Within r2SCAN+D3(BJ), the (1 0 0) monoclinic CdK2S4Sn surface [C2] (thickness t = 17.7 Å) is found to have a VBM depth below vacuum of 6.09 eV.

Within HSE06, a neutral Ag-on-Al antisite (next to 4 Ag, 4 Al and 4 Mn) in tetragonal AgAl3Mn2 [P4/mmm] (24-atom supercell, elemental reference states) (remark: doubtful: it includes the strain energy of another functional's geometry) is found to have a formation energy of 0.49 eV.

trigonal Hf3S2SeTe3 [P31m] was studied in rev-vdW-DF2, where its theoretical energy separation between the highest filled and lowest empty states equals 0.000 eV.

An As substitutional on Ga in chalcopyrite CGSe [I-42d] (on 1 of 8 sublattice sites) was studied in DD-PBE0, where its theoretical maximum gap around the Fermi energy equals 0.894 eV and its theoretical energy separation between the highest filled and lowest empty states equals 0.894 eV. Measurements on undoped CuGaSe2 (chalcopyrite, I-42d) find a band gap of 1.68 eV.

Within optB88-vdW, the (10-10) surface of Hf2AlB6 [P6/mmm] (4.6 Å film) (remark: doubtful: it includes the strain energy of another functional's geometry) is found to have a γ_surf of 3.36 J/m².

A slab model of the (110) surface of AgCuHfIn (about 14 Å thick, with gold in place of the outermost silver) was studied in HSE06, where its density of states N(E) averaged over approximately EF ± 0.2 eV equals 0.292 states/eV per atom.

Y3ScGa2Se6 [Cm] was studied in PBEsol, where its bulk elastic modulus equals 55 GPa.

Within r2SCAN, the (1 0 0) orthorhombic Co3FePd3 surface [Imm2] (thickness t = 6.6 Å) is found to have a density of states N(E) averaged over approximately EF ± 0.2 eV of 0.636 states/eV per atom, a spin polarization near EF of -52.61 % and a highest spin moment of any atom of 3.231 Bohr magnetons.